Ag3NO3Se (space group R3c), Ca substituting for Ag, 1 in 12 | SevenNet-l3i5 (machine-learned potential) | energy of substitution: -4.74 eV
NiAs-type AlP (space group P63/mmc), Ru substituting for Al, 1 in 18 | SevenNet-l3i5 (machine-learned potential) | energy of substitution: -0.41 eV
Cu6Zn (space group R-3), Li substituting for Zn, 1 in 4 | DFT-HSE06 | energy of substitution: 0.17 eV
beta-molybdenum disilicide, Gd substituting for Mo, sublattice concentration 1/9 | PET-OMat-S (machine-learned potential) | energy of substitution: 2.08 eV
PtIn2 (space group Fm-3m, #225), Mn substituting for Pt, sublattice concentration 1/8 | LAK (remark: doubtful: it includes the strain energy of another functional's geometry) | energy of substitution: 2.31 eV
Bi3Te2S (space group P-3m1), Cl substituting for Te (6-fold site), 1 in 12 | rVV10 | energy of substitution: -0.83 eV
VPd12 (space group Im-3, #204), Zn substituting for Pd, sublattice concentration 1/24 | SevenNet-0 (machine-learned potential) | energy of substitution: -1.03 eV
ordered Cs0.4Li0.6Br (space group C2/m, #12), Se substituting for Br (4-fold site), sublattice concentration 1/15 | r2SCAN+D3(BJ) (remark: doubtful: it includes the strain energy of another functional's geometry) | energy of substitution: 2.90 eV